First-principles data

When Li23Zr12N23 [R3] is calculated with HSE06, the computed band gap is 1.87 eV. When trigonal Hf2O [No. 164] is calculated with r2SCAN, the computed band gap is 0.00 eV. We ran HSE06 on triclinic Mn11ScGe11O33(BO3) [No. 1] and found that its computed band gap is 2.85 eV. When orthorhombic CsCuZn2Al2Te6 [No. 20] is calculated with HSE06+D3, the computed band gap is 1.56 eV.